r2SCAN+U predicts that F2 O1 V1 (space group P1) has a me* of 7.20 m_e.

r2SCAN+rVV10 predicts that Ag1 Cl4 In1 (space group P-42c) has a me* of 0.49 m_e.

DFT-r2SCAN gives Np1 O6 Pd1 Sr2 (space group C2/m) a me* of 1.50 m_e.

DFT-r2SCAN predicts that Li4 S4 Zr1 (space group C2/m) has a me* of 0.75 m_e.

DFT-r2SCAN gives Cl1 F1 H1 K1 (space group Ima2) a me* of 0.50 m_e.

r2SCAN+rVV10 gives Cl9 Pb1 Rb3 Sn2 (space group P-3m1) a me* of 0.37 m_e.

r2SCAN+U predicts that orthoferrite EuFeO3 (space group Pnma) has a me* of 9.80 m_e.

r2SCAN+U predicts that Ca2 Mo1 O6 Sc1 (space group P21/c) has a me* of 1.10 m_e.

r2SCAN+U predicts that Cr2 Mn1 Na2 O6 (space group C2/m) has a me* of 4.70 m_e.

r2SCAN+rVV10 gives Bi3 Cl4 Gd1 O4 (space group Pmm2) a me* of 0.35 m_e.

r2SCAN+rVV10 predicts that Br6 In2 Mg1 Pb1 (space group R3) has a me* of 0.93 m_e.

r2SCAN+rVV10 gives Ba6OSe3S2 (space group C2/m) a me* of 0.45 m_e.

DFT-r2SCAN gives Cs2 Cu1 F6 Pb1 (space group Fm-3m) a me* of 1.60 m_e.

r2SCAN+rVV10 predicts that Li3 Np1 Pu2 Te6 (space group C2/m) has a me* of 11.00 m_e.

r2SCAN+rVV10 gives PbIn2Br2Cl2 (space group C2/m) a me* of 0.62 m_e.

r2SCAN+rVV10 gives Mn1 S4 Ti1 (space group P2/m) a me* of 1.10 m_e.